{"formula": "reaction RuCp2(g) + 15 H2(g) → Ru(s) + 10 CH4(g)", "xc": "RPBE//rev-vdW-DF2", "remark": "this method missed its lab check, putting depositions too far uphill", "electronic reaction energy [eV]": -13.00, "reaction free energy with each gas at 1 bar (200 °C) [eV]": -7.88, "reaction free energy with each gas at 1 bar (300 °C) [eV]": -7.29, "reaction free energy with each gas at 1 bar (400 °C) [eV]": -6.65}
{"formula": "reaction Mo((CH3)3CN)2Cl2(g) + 3/5 N2O(g) → Mo(s) + 8/5 CH3C(CH3)NH(g) + 8/5 CH3CN(g) + 3/10 O2(g) + 2 HCl(g)", "xc": "rev-vdW-DF2", "remark": "this method missed its lab check, putting depositions too far uphill", "electronic reaction energy [eV]": 3.94, "reaction free energy with each gas at 1 bar (200 °C) [eV]": 0.58, "reaction free energy with each gas at 1 bar (300 °C) [eV]": -0.04, "reaction free energy with each gas at 1 bar (400 °C) [eV]": -0.65}